First-principles data

| Compound | System | Method | Shortest bond from adsorbate N to surface W [Å] |
|---|---|---|---|
| N2 on p(2×1)-O/W(110), 0.5 ML O in threefold hollows | adsorbed as the whole molecule, 0.88 per square nanometre | vdW-DF2 | 2.24 |